| Compound | Symmetry | Functional | Result |
|---|---|---|---|
| NaInTe | Cmcm | r2SCAN+rVV10, harmonic | maximum phonon energy ħω_max (r²SCAN) 203 cm⁻¹; r2SCAN most negative phonon frequency (0 if no imaginary modes) 0 cm⁻¹; softest optical mode frequency at the Γ point (r2SCAN, negative for an unstable mode) 28 cm⁻¹; Na phonon band center from r2SCAN 118 cm⁻¹; 1D u_rms(Na) at 0 K (r2SCAN) 0.0827 Å; mean force constant of Na (r2SCAN) 20 N/m |
| KAuTe | P63/mmc | r2SCAN+rVV10, harmonic | maximum phonon energy ħω_max (r²SCAN) 168 cm⁻¹; r2SCAN most negative phonon frequency (0 if no imaginary modes) 0 cm⁻¹; softest optical mode frequency at the Γ point (r2SCAN, negative for an unstable mode) 33 cm⁻¹; Te phonon band center from r2SCAN 102 cm⁻¹; 1D u_rms(Te) at 0 K (r2SCAN) 0.0425 Å; mean force constant of Te (r2SCAN) 96 N/m |